Calculated properties

Within r2SCAN meta-GGA, a (11-20)-oriented ScCu2GaO4 surface (space group P-3m1) (7.7 Å film) is found to have an E_vac − E_VBM of 4.32 eV.
Within DFT (PBEsol), a (100)-oriented CrNbO4 surface (space group I-4m2) (3.9 Å film) is found to have an E_vac − E_VBM of 5.06 eV.
A (100) slab of stishovite (SiO2) (space group P4_2/mnm) (18.9 Å film) was studied in HSE06@PBE, where its E_vac − E_VBM equals 9.92 eV. In experiments on SiO2 (amorphous), the ionisation energy is 9.4 eV.
The (100) surface of alpha-KHF2 (space group I4/mcm) (13.7 Å film) was studied in DFT (PBE), where its E_vac − E_VBM equals 8.00 eV.